Within r2SCAN+SOC, negative charge carriers (e⁻) in AgO4PZn in P2_1/c is found to have a Seebeck coefficient at 600 K (doping 1e+18 per cm³) of -490 μV/K, a Seebeck coefficient at 600 K (doping 1e+19 per cm³) of -295 μV/K and a Seebeck coefficient at 600 K (doping 1e+20 per cm³) of -123 μV/K. Negative charge carriers (e⁻) in F2LiO8Si2Y3 in C2/c was studied in r2SCAN+SOC, where its Seebeck coefficient at 600 K (doping 1e+18 per cm³) equals -597 μV/K, its Seebeck coefficient at 600 K (doping 1e+19 per cm³) equals -400 μV/K, its Seebeck coefficient at 600 K (doping 1e+20 per cm³) equals -215 μV/K and its Seebeck coefficient at 600 K (doping 1e+21 per cm³) equals -87 μV/K. Negative charge carriers (e⁻) in As2Ba2O2Zn3 in I4/mmm was studied in HSE06+SOC, where its Seebeck coefficient at 600 K (doping 1e+18 per cm³) equals -462 μV/K, its Seebeck coefficient at 600 K (doping 1e+19 per cm³) equals -270 μV/K and its Seebeck coefficient at 600 K (doping 1e+20 per cm³) equals -107 μV/K. Within r2SCAN+SOC, negative charge carriers (e⁻) in Ba3O5Sc2Se in P4/mmm is found to have a Seebeck coefficient at 600 K (doping 1e+18 per cm³) of -545 μV/K, a Seebeck coefficient at 600 K (doping 1e+19 per cm³) of -349 μV/K, a Seebeck coefficient at 600 K (doping 1e+20 per cm³) of -174 μV/K and a Seebeck coefficient at 600 K (doping 1e+21 per cm³) of -54 μV/K. Within HSE06+SOC, hole-type charge carriers in S6SnTe2 in C2/m is found to have a Seebeck coefficient at 600 K (doping 1e+18 per cm³) of 723 μV/K, a Seebeck coefficient at 600 K (doping 1e+19 per cm³) of 524 μV/K, a Seebeck coefficient at 600 K (doping 1e+20 per cm³) of 326 μV/K and a Seebeck coefficient at 600 K (doping 1e+21 per cm³) of 134 μV/K. Within HSE06+SOC, hole-type charge carriers in Ag2HfS6Sc2 in P-31m is found to have a Seebeck coefficient at 600 K (doping 1e+18 per cm³) of 684 μV/K, a Seebeck coefficient at 600 K (doping 1e+19 per cm³) of 487 μV/K, a Seebeck coefficient at 600 K (doping 1e+20 per cm³) of 297 μV/K and a Seebeck coefficient at 600 K (doping 1e+21 per cm³) of 110 μV/K. Within r2SCAN+SOC, negative charge carriers (e⁻) in In2SeTe2 in I4_1md is found to have a Seebeck coefficient at 600 K (doping 1e+18 per cm³) of -619 μV/K, a Seebeck coefficient at 600 K (doping 1e+19 per cm³) of -422 μV/K, a Seebeck coefficient at 600 K (doping 1e+20 per cm³) of -236 μV/K and a Seebeck coefficient at 600 K (doping 1e+21 per cm³) of -84 μV/K. Within HSE06+SOC, negative charge carriers (e⁻) in BaMo2O8Rb2 in R-3m is found to have a Seebeck coefficient at 600 K (doping 1e+18 per cm³) of -770 μV/K, a Seebeck coefficient at 600 K (doping 1e+19 per cm³) of -572 μV/K, a Seebeck coefficient at 600 K (doping 1e+20 per cm³) of -374 μV/K and a Seebeck coefficient at 600 K (doping 1e+21 per cm³) of -180 μV/K. Within r2SCAN+SOC, negative charge carriers (e⁻) in CsLiMoO4 in F-43m is found to have a Seebeck coefficient at 600 K (doping 1e+18 per cm³) of -795 μV/K, a Seebeck coefficient at 600 K (doping 1e+19 per cm³) of -597 μV/K, a Seebeck coefficient at 600 K (doping 1e+20 per cm³) of -399 μV/K and a Seebeck coefficient at 600 K (doping 1e+21 per cm³) of -204 μV/K. Negative charge carriers (e⁻) in AgBSe2 in P-1 was studied in HSE06+SOC, where its Seebeck coefficient at 600 K (doping 1e+18 per cm³) equals -518 μV/K, its Seebeck coefficient at 600 K (doping 1e+19 per cm³) equals -323 μV/K, its Seebeck coefficient at 600 K (doping 1e+20 per cm³) equals -152 μV/K and its Seebeck coefficient at 600 K (doping 1e+21 per cm³) equals -42 μV/K. Electrons in MgCd4Se5 in I-4 was studied in HSE06+SOC, where its Seebeck coefficient at 600 K (doping 1e+18 per cm³) equals -334 μV/K, its Seebeck coefficient at 600 K (doping 1e+19 per cm³) equals -154 μV/K and its Seebeck coefficient at 600 K (doping 1e+20 per cm³) equals -47 μV/K. Hole-type charge carriers in CdGeSr in Pnma was studied in HSE06+SOC, where its Seebeck coefficient at 600 K (doping 1e+18 per cm³) equals -40 μV/K, its Seebeck coefficient at 600 K (doping 1e+19 per cm³) equals -37 μV/K, its Seebeck coefficient at 600 K (doping 1e+20 per cm³) equals -5 μV/K and its Seebeck coefficient at 600 K (doping 1e+21 per cm³) equals 39 μV/K. Within r2SCAN+SOC, hole-type charge carriers in HfMg2N4Zr in P2/m is found to have a Seebeck coefficient at 600 K (doping 1e+18 per cm³) of 709 μV/K, a Seebeck coefficient at 600 K (doping 1e+19 per cm³) of 511 μV/K, a Seebeck coefficient at 600 K (doping 1e+20 per cm³) of 316 μV/K and a Seebeck coefficient at 600 K (doping 1e+21 per cm³) of 139 μV/K. Negative charge carriers (e⁻) in F7SrTa in P2_1/m was studied in HSE06+SOC (remark: The electrons are so heavy that they may hop rather than move in bands, which the calculation assumes), where its Seebeck coefficient at 600 K (doping 1e+18 per cm³) equals -836 μV/K, its Seebeck coefficient at 600 K (doping 1e+19 per cm³) equals -638 μV/K, its Seebeck coefficient at 600 K (doping 1e+20 per cm³) equals -439 μV/K and its Seebeck coefficient at 600 K (doping 1e+21 per cm³) equals -239 μV/K. Within r2SCAN+SOC, hole-type charge carriers in FO4PTi in C2/c is found to have a Seebeck coefficient at 600 K (doping 1e+18 per cm³) of 819 μV/K, a Seebeck coefficient at 600 K (doping 1e+19 per cm³) of 621 μV/K, a Seebeck coefficient at 600 K (doping 1e+20 per cm³) of 422 μV/K and a Seebeck coefficient at 600 K (doping 1e+21 per cm³) of 226 μV/K. Within r2SCAN+SOC, negative charge carriers (e⁻) in delta′-O3SiSr is found to have a Seebeck coefficient at 600 K (doping 1e+18 per cm³) of -478 μV/K, a Seebeck coefficient at 600 K (doping 1e+19 per cm³) of -283 μV/K and a Seebeck coefficient at 600 K (doping 1e+20 per cm³) of -114 μV/K.